With r2SCAN meta-GGA, we obtain for Ca2Si3O8 (#12) (+0.5% biaxial strain in the (001) plane) an optical transition energy (median) of 13.12 eV, a strain energy of 0.288 meV per atom and a mean in-plane stress σ∥ (positive = tensile) of 1.204 GPa.